(01-18)-oriented SrLa₂Si₂S₂ surface (space group R-3m, rhombohedral) by DFT (PBEsol) → work function 3.21 eV
(10-14)-oriented Tc₄C surface (space group R-3m, rhombohedral) by r2SCAN meta-GGA → work function 4.63 eV
(100)-oriented Ru₃OsSi₄ surface (space group Im-3m, cubic) by DFT (PBEsol) → work function 4.60 eV
(110)-oriented Li₂CdAl surface (space group F-43m, cubic) by r2SCAN meta-GGA → work function 4.00 eV